{"compound": "InGaP2", "space_group": "P4/mmm", "method": "PET-MAD-S 1.6 (machine-learned potential)", "energy of mixing from InP and GaP in the Fm-3m structure [meV/atom]": 50.12}